Computed values

At the DFT-PBEsol level, a (001)-oriented rocksalt zirconium nitride surface in Fm3̄m (9.1 Å thick film) shows a mean NN distance of 2.201 Å, a separation of the film's two opposite outermost atomic planes of 6.894 Å and a min. internuclear distance of 2.122 Å. At the PBE+D3(BJ) level, an isolated sheet of monoclinic indium monoselenide (number of layers: 2) shows a mean NN distance of 2.684 Å, a vertical distance between the top and bottom atoms of 7.912 Å and an avg. interlayer spacing of 4.611 Å.